First-principles data

single Fe adatom on unpassivated W-terminated WC(0001); r2SCAN+rVV10 (remark: this method missed its lab check on metal adatoms); adsorption energy relative to the free atom (negative = bound): -4.309 eV
5-atom W cluster on the bare RuAl(110) surface, lowest-energy geometry found, no chemical reaction with the support; RPBE (remark: the same calculation in r2SCAN+rVV10 missed its lab check); energy per atom to break the cluster up completely into isolated adatoms on the surface: 0.53 eV; energy cost of splitting off one atom as an isolated adatom: 1.28 eV; ΔE per atom relative to bulk metal: 1.42 eV; mean adsorption energy per atom relative to free atoms (positive = exothermic): 6.24 eV; reaction energy for dissociation into adsorbed fragments of 3 and 2 atoms: 1.51 eV
the aqueous cleavage of the Zr-O bond of Zr(OH)2F-OZr(OH)3 (a cluster model of ZrO2) by H3PO4, 3 further explicit waters, etchant at 1 mol/L, a path on which the metal first binds the new group; ωB97M-V/C-PCM//B3LYP-D4 (remark: this method missed its lab check; includes the metal's uptake of water; the metal may hold too few waters; forms with a further bridge, which can be much lower, were left out); product-complex free energy at 25 °C, referenced to the free reactants: -148.7 kJ/mol
bare monoclinic HfO2(001), ordered monolayer of the phosphonic acid C11H26NO3P (R-PO(OH)2 → RPO3H* + H*, R = 11-aminoundecyl, H* on a surface anion), 2.53 molecules per nm², 2 per cell; rev-vdW-DF2 (remark: protons moved, so the layer isn't quite the equation's product; includes a rearrangement of the surface); number of gauche defects in the tails: 0 per cell; mean number of surface anchoring bonds: 4 per molecule; mean molecule–substrate oxygen–hafnium bond distance: 2.25 Å
amorphous In-Ga mixed oxide with a molar In-to-Ga ratio of 2:1, O atom (bonded to 4 In; 3.27 Å from the defect) at two interstitial H from a split H2 (charge 0; as one H on metal and a hydroxyl; the metals nearest to either H are In at 1.8 Å, Ga at 2.6 Å, In at 2.7 Å, In at 2.7 Å and In at 2.8 Å); r2SCAN (remark: not checked against measurements; a learned potential made the glass; with the core hole its sign may differ); initial-state oxygen 1s core-electron binding energy minus its mean value in the film without defects: -0.35 eV; change in the atom's initial-state O 1s binding energy on introducing the defect: 0.14 eV
hydroxyl-covered wurtzite-type ZnO(0001) bearing 5.6 bridge-bonded OH groups per square nanometer, surface O atom (bonded to 2 H and Zn; donating 2 H bonds to O; 0.6 Å above the adsorbate-free surface's top heavy atom) beside reacted SiH4 (split into SiH3 (on O) and H (on Zn)), adsorbed at an areal density of 0.92/nm²; r2SCAN+rVV10 (remark: the slab has an unscreened polarization field; other products may be lower); smallest bonded O–H distance: 0.99 Å; longest O-H bond distance: 1.01 Å; O-Zn bond distance: 2.02 Å; shortest H···O distance as hydrogen-bond donor: 1.60 Å
lone Co ad-atom on Ir(110); transition-state theory on PBEsol (remark: the same calculation in r2SCAN+rVV10 missed its lab check on barriers); rate constant k_hop(25 °C) per path, second easiest direction: 4.8e-12 s⁻¹; rate constant k_hop(100 °C) per path, second easiest direction: 2.7e-07 s⁻¹; rate constant k_hop(250 °C) per path, second easiest direction: 0.072 s⁻¹; rate constant k_hop(400 °C) per path, second easiest direction: 72 s⁻¹
low-density amorphous InGaZnO4 (5.24 g/cm³), O atom (bonded to 2 Ga and 1 Zn; 3.70 Å from the defect) at an O vacancy with one H 2.5 Å away (charge -1; as H on metal; the missing O was bonded to 2 In and 2 Zn; the metals nearest to the vacant site are In at 1.7 Å, Zn at 1.8 Å, In at 2.1 Å, Zn at 2.3 Å and Ga at 3.4 Å); r2SCAN (remark: not checked against measurements; a learned potential made the glass; it may ionize in a larger cell; metals trap two of the electrons, and in HSE06 such forms are almost never as stable as charge +1; without the cell's charged background, about 0.2 eV higher per unit of positive charge; with the core hole its sign may differ); initial-state oxygen 1s core-electron binding energy minus its mean value in the film without defects: -0.28 eV; change in the atom's initial-state O 1s binding energy on introducing the defect: -0.02 eV